[HSE06 hybrid DFT] cubic calcium fluoride (CaF₂) in Fm3̄m, phosphorus dopant on a fluorine site (PF): photoluminescence linewidth at 300 K for recombination of a valence-band hole with the defect in charge state +1 = 0.96 eV